## BaS2O [Aea2]
DFT-HSE06 results
mean distance from S to its nearest neighbour: 1.709 Å

## monoclinic Al27Ir8Ta [Cm], dopants close together
DFT-HSE06 results
density of states within about 0.4 eV of the Fermi level: 0.121 states/eV per atom

## orthorhombic Ga3La4Rh [Pmm2], neutral lanthanum vacancy (V_{La}) (next to 5 Ga and 2 Rh), 32 atoms per supercell
DFT-r2SCAN results
density of states within about 0.4 eV of the Fermi level: 0.870 states/eV per atom

## monoclinic ordered Cd0.25Hg0.25Zn0.5Te [Cm], bismuth substituting for mercury (Bi_{Hg}), on 1 of 4 sublattice sites
DFT-PBEsol results
substitution energy: 1.27 eV